crystal	symmetry	functional	result
cubic aluminum nitride	No. 216	r²SCAN	density of states effective mass for electrons 0.80 m0; Nc at 300 K 1.8e+19 cm⁻³; mh* 1.4 m0; mdh* 8.5 m0; effective density of states for holes at T = 300 K 6.2e+20 cm⁻³; energy offset between the first and second valence bands 0.00 eV
C4H10N2O2	Pnma	r2SCAN+rVV10	density of states effective mass for electrons 2.4 m0; Nc at 300 K 9e+19 cm⁻³; energy separation to the next conduction band 0.02 eV; mh* 4.2 m0; mdh* 6.0 m0; effective density of states for holes at T = 300 K 3.7e+20 cm⁻³